Compound, Symmetry, Case, Functional, Remark, Result, observed
AuAgTe4, P2/c, "neutral Ag-on-Au antisite, 24-atom cell, from the pure elements", SevenNet-l3i5 (machine-learned potential), -, energy of formation 0.26 eV, -
fluorite-type LuH2, Fm-3m, -, PW91, -, average DOS within approximately ±0.4 eV of the Fermi level 0.195 states/eV per atom, -
Pt1 S2 Se1 Sn1 Te1, -, isolated sheet, HSEsol, doubtful: it includes the strain energy of another functional's geometry, mixing energy relative to isostructural SnPtS₂Se₂ and SnPtS₂Te₂ sheets 1.501 meV per atom, -
Li2 Mg4 Ni1 Pt1, R-3m, -, r²SCAN+rVV10, -, average DOS within approximately ±0.4 eV of the Fermi level 0.387 states/eV per atom, -
C1 Si5, Imm2, -, WC, doubtful: it includes the strain energy of another functional's geometry, E_form 0.12 eV/atom, -
Mo1 S4 Ta1, P-6m2, "substitutional Br impurity at the S site (BrS) (next to 3 Ta), sublattice concentration 1/16", rev-vdW-DF2, -, average DOS within approximately ±0.4 eV of the Fermi level 0.243 states/eV per atom, -
Ge2NbTiO8, C222, -, DFT-r2SCAN, -, maximum atom-resolved spin moment 0.399 μ_B, -
Ba1 Ca4 F12 Sr1, C2/m, -, WC, -, theoretical bandgap 6.81 eV, -
In2 Mg3 O8 Si1, P1, "neutral In vacancy (VIn) (site 1 of 2), 28-atom supercell", AM05, -, total spin moment per cell 3 μ_B; maximum atom-resolved spin moment 0.632 μ_B, -
RuCuAg, I4mm, "(100) surface, 3.9 Å film", DFT-PBEsol, -, specific surface energy 1.81 J/m2, -
Au1 Rb1 S1, Cmcm, "(100) face, 16.5-Å-thick slab", DFT-HSE06, -, theoretical bandgap 2.86 eV, -
ordered In₀.₅Ga₀.₅Te, R-3m, "substitutional Ni impurity at the In site (NiIn), sublattice concentration 1/7", DFT-PBEsol, -, unit-cell parameter a 4.182 angstrom; cell parameter along the c axis 20.40 angstrom; mean distance between the dopant and its 6 nearest neighbours 2.713 angstrom; lattice volume change on a per-atom basis -3.284 %, -
3C-SiC, F-43m, "Sb substituting for Si, 1 in 16", DFT-PBEsol, "doubtful: the moment doesn't fit the electron count, so bands are partly filled on this k-mesh", total spin moment per cell 0.759 μ_B; maximum atom-resolved spin moment 0.019 μ_B, -
ilmenite CdSnO3, R-3, "(0001) surface, 20.0 Å film", DFT-PBE, -, EA 4.94 eV, -
Cr2 In1, I4/mmm, "(110) face, 8.5-Å-thick slab", DFT (LDA), doubtful: it includes the strain energy of another functional's geometry, specific surface energy 1.76 J/m2, -
Ca1 Hf1 Ni10, P6/mmm, "substitutional Cd impurity at the Ni site (CdNi) (site 1 of 3), doped with 10% cadmium", LAK, -, average DOS within approximately ±0.4 eV of the Fermi level 0.794 states/eV per atom; spin polarization near EF -48.75 %; maximum atom-resolved spin moment 0.493 μ_B, -
Ba4Ta2O9, P63/m, "neutral Ba vacancy (site 2 of 3), 30-atom cell, from the pure elements", DFT (LDA), doubtful: it includes the strain energy of another functional's geometry, energy of formation 8.82 eV, -
Ba1 S2 Sn1, -, "film with its surfaces parallel to the (010) planes, thickness ~12 Å, Ca replacing the outermost Ba atoms", PW91, -, theoretical Eg^dir 1.874 eV, -
K2Bi2SnS6, P-31m, -, MACE-MPA-0 (machine-learned potential), -, elastic Debye temperature θD 188.0 K, -
ordered W₀.₂₅Mo₀.₇₅C, Imm2, "(100) face, 7.2-Å-thick slab", DFT-PBEsol, -, average nearest-neighbor distance 2.103 angstrom; height difference between the highest and lowest nuclei in the film 5.602 angstrom; minimum interatomic distance 2.022 angstrom, -
Br6 Mg2 Sn1, C2/m, -, PBE0@PBE, -, theoretical Eg^dir 4.335 eV, -
Fe1 Ni1, -, "film with its surfaces parallel to the (101) planes, thickness ~8 Å, Pt replacing the outermost Fe atoms", DFT-PBEsol, -, electron work function 5.38 eV, -
orthorhombic PtSi, -, "substitutional Ga impurity at the Pt site (GaPt), sublattice concentration 1/16", DFT-PBE, doubtful, substitution energy 2.67 eV, -
TiSi, -, "(010) film, about 7 Å thick, with Cu for the outermost Si", DFT-PBEsol, -, net magnetic moment μ 0.00 μ_B/atom, -
GaIn3As4, R3m, "(11-20) surface, 6.5 Å film", HSE06+D3(BJ)-ATM, -, E_vac − E_VBM 5.31 eV, -
Al2 Cu2 Rh1, R3m, "substitutional Si impurity at the Al site (SiAl) (next to 6 Al, 3 Cu and 3 Rh), doped with 12.5% silicon", DFT-PBEsol, -, average DOS within approximately ±0.4 eV of the Fermi level 0.466 states/eV per atom, -
VO₂(B), C2/m, "(001) face, 12.3-Å-thick slab", r²SCAN+D3(BJ)-ATM, -, electron work function 5.06 eV, VO2 (P21/c): work function 4.81 eV
Ni1 Pt1 Si2, -, "film with its surfaces parallel to the (010) planes, about 12 Å thick, orientation given in the ordered crystal's axes, with palladium in place of the outermost platinum", DFT-PBEsol, -, average DOS within approximately ±0.2 eV of the Fermi level 0.463 states/eV per atom, -
N5 Sc4 Y1, I4/m, "(001) face, 9.2-Å-thick slab", DFT-PBE, -, E_vac − E_VBM 3.38 eV, -
monoclinic CoGe, C2/m, "(100) face, 11.6-Å-thick slab", DFT-PBEsol, -, average DOS within approximately ±0.2 eV of the Fermi level 0.756 states/eV per atom, -
Mg1 O3 S2 Zn4, Cm, -, DFT (LDA), doubtful: it includes the strain energy of another functional's geometry, E_form -1.48 eV/atom, -
hexagonal Laves phase ZrAl₂, -, "(10-10) face, 9.1-Å-thick slab", DFT-r2SCAN, -, electron work function 3.78 eV, -